Simulation summary

Calculations on Al on La's site next to Al on La's site in hexagonal La2O3 (P-3m1) (charge +1, spin 1/2, about C1 symmetry, nucleus: Al with 4 O at 1.77 to 1.85 Å and 1 Al at 2.65 Å, part of the defect, 3.35 Å from the atom with the most spin) with HSE06 hybrid DFT (remark: the isotropic part lacks core polarization) yield a ²⁷Al Fermi contact coupling A_iso of -1.76 MHz and a b(²⁷Al) = (A_∥ − A_iso)/2 of 0.49 MHz.

With BEEF-vdW on rescaled rev-vdW-DF2 geometries, we obtain for Rh_Zr in ZrSi₂(021) (Si-terminated, site depth 4.6 Å) (lattice parameters c < a < b) (remark: the same calculation in rev-vdW-DF2 missed its lab check on pure metals) a substitutional formation energy E_form (Rh supplied by solid rhodium, Zr removed to solid zirconium) of 2.36 eV.